Calculated properties

Crystal & Method & As-O bond length to the leaving ligand in the reactant [angstrom] & Total Wiberg-Mayer bond order to the dissociating ligand & k$_{rel}$ (relaxed force constant) of the bond undergoing dissociation [N/m] & q$_{Bader}$(leaving ligand) in the reactant [e] & non-ZPE-corrected dissociation energy to fragments in their unrelaxed geometries [kJ mol⁻¹] \\
\hline
gas-phase reaction AsMe2(OMe) → AsMe2 + OMe & PBE0-D3(BJ) & 1.807 & 0.79 & 327 & -0.61 & 302 \\